Simulation summary

adsorbate-free Ru(0001), gain peak (mostly the symmetric C-H stretch of CH3 bonded to Si) in the infrared difference spectrum (after less before, reacting groups only, field normal to the surface, 20 cm-1 line width) of the step SiMe3* → SiMe2* + Me* (earlier: SiMe3(NMe2) dissociates at its bond to NMe2), 1.0 nm² supercell by r²SCAN+rVV10 (remark: such values missed their lab check in r2SCAN+rVV10; the product may have lower forms) -> band position (harmonic approximation) 3006 cm⁻¹
(101)-oriented alpha-cristobalite SiO₂ with 4.9 Q3 Si-OH surface sites per nm², band of the Si-O stretch of OH bonded to Si (mixed with the bend of OH bonded to Si; the lower in wavenumber of 2 such; one mode per cell) at the reacting site after the step O-HfCl2(OH)* + H2O → O-HfCl(OH)2* + HCl (earlier: HfCl4 binds at O-H and loses Cl as HCl, then H2O replaces the grafted group's Cl with OH, releasing HCl), 1.6 nm² supercell by rev-vdW-DF2 (remark: such values missed their lab check in r2SCAN+rVV10; the product may have lower forms) -> band position (harmonic approximation) 912 cm⁻¹
o-HfO₂ in Pca2₁, Sc_{Hf}–C_{O} pair, charge +3, at a 3-fold site of O, C1 symmetry, local vibrational mode: the 3rd highest of 3 by r2SCAN (remark: its lab check passed, but had no case like this; may lie within the host's longitudinal optical band) -> harmonic wavenumber ν̃ 823 cm⁻¹, harmonic LVM frequency (defect carbon as ¹³C instead of ¹²C) 818 cm⁻¹
adsorbate-free Mo(110), band of the C-H stretch of CH3 bonded to three Mo (one mode per cell) at the reacting site before the step Me* → CH2* + H* (earlier: Me is adsorbed alone), 1.1 nm² supercell by PBEsol (remark: such values missed their lab check in r2SCAN+rVV10) -> band position (harmonic approximation) 2759 cm⁻¹
clean germanium (100) surface with p(2×2) dimer buckling, band of the symmetric C-H stretch of CH3 bonded to N (5 modes per cell) at the reacting site after the step Hf(NMe2)4 → Hf(NMe2)3* + NMe2*, 1.3 nm² supercell by rev-vdW-DF2 (remark: the product may have lower forms) -> ω_harm (intensity-weighted mean) 2870 cm⁻¹
hydroxyl-covered (0001) face of alpha-Al₂O₃ with 15.3 bridged OH groups/nm², band of the Al-O stretch of OH bonded to two Al (2 modes per cell) at the reacting site after the step O-SiMe3* + ZnEt2 → O-ZnEt* + SiMe3Et (earlier: SiMe3(NMe2) binds at O-H and loses NMe2 as HNMe2), 1.4 nm² supercell by PBEsol (remark: such values missed their lab check in r2SCAN+rVV10; another conformer than in r2SCAN+rVV10; the product may have lower forms; less sure, as it couples to atoms that were held) -> ω_harm (intensity-weighted mean) 642 cm⁻¹
β-Si₃N₄(0001) with OH and NH coverages of 6.0 and 6.0 nm⁻², band of the N-H stretch of hydrogen-bonded NH bonded to two Si (2 modes per cell) at the reacting site before the step O-H* + HfCl4 → O-HfCl3* + HCl, 1.5 nm² supercell by PBEsol (remark: such values missed their lab check in r2SCAN+rVV10) -> ω_harm (intensity-weighted mean) 3219 cm⁻¹
wurtzite GaN in P63mc, Mn on Ga's site next to interstitial N, charge -1, Cs symmetry, local vibrational mode: the 2nd highest of 3 by RPBE at r²SCAN's lattice (remark: may lie within the host's longitudinal optical band) -> harmonic wavenumber ν̃ 765 cm⁻¹
h-BN, N_{B}–B_{N} pair, at the measured lattice, charge 0, C1 but nearly Cs symmetry, local vibrational mode: the only one, shared by the defect's B and N by r2SCAN -> harmonic wavenumber ν̃ 1693 cm⁻¹, vibrational wavenumber in the harmonic approximation using a cell with 96 sites and a single k point 1695 cm⁻¹, harmonic LVM frequency (defect nitrogen as ¹⁵N instead of ¹⁴N) 1670 cm⁻¹, mode wavenumber in the harmonic approximation (defect B as B-10 rather than B-11) 1735 cm⁻¹
zinc-blende GaAs in F-43m, As on Ga's site next to B on Ga's site, charge +1, Cs symmetry, local vibrational mode: the highest of 3 by r2SCAN -> harmonic wavenumber ν̃ 501 cm⁻¹, vibrational wavenumber in the harmonic approximation using a cell with 64 sites and a single k point 516 cm⁻¹, mode wavenumber in the harmonic approximation (defect B as B-10 rather than B-11) 523 cm⁻¹
zinc blende Si₀.₅Ge₀.₅, P_{Si}–P_{Ge} pair, an ordered alloy, charge 0, C3v symmetry, local vibrational mode: the only one, 2-fold degenerate by RPBE at r²SCAN's lattice -> vibrational wavenumber in the harmonic approximation using a cell with 64 sites and a single k point 456 cm⁻¹